Simulation summary

compound & space group & case & theory & calculated band gap [eV] & observed \\
\hline
AlB$_3$N$_4$ & Cm, #8 & -0.8% uniaxial strain along [100] & HSE & 3.87 & - \\
CdO (cadmium oxide) & Fm$\bar{3}$m, #225 & - & optB88-vdW & 0.00 & optical gap = 2.29 eV (polycrystal, direct, Burstein-shifted, electron concentration 0.9 to 1.6e20 cm-3, photocurrent quantum yield spectra) \\
HfCo$_2$Ag & P4/mmm, #123 & on the lattice of HfCo2Cu & BEEF-vdW & 0.00 & - \\
Ni3Sb & Pm-3m & - & r2SCAN+rVV10 & 0.00 & - \\
Ti$_3$S$_5$Se & R3, #146 & on the lattice of Hf3S5Se & HSE06+D3(BJ) & 0.88 & - \\
SrLa2Se2F4 & I4/mmm & - & HSE & 2.22 & - \\
LuPt & Cmcm, #63 & - & HSE & 0.00 & - \\
Gd$_3$Sc$_3$TeO$_{12}$ & R3, #146 & - & PBEsol+SOC & 2.72 & - \\